Computed values

tetragonal ZnGa2S4 (zinc thiogallate) (space group P-42m, #111)
functional: r2SCAN, of the electrons alone, at long wavelengths
RI: 2.355
birefringence: 0.022